First-principles data

crystal; space group; system; method; substitution energy E_sub [eV]
Sc5 Si6; P2/m; Ti_Sc (site 2 of 3), 1 in 20; SevenNet-l3i5 (machine-learned potential); 0.08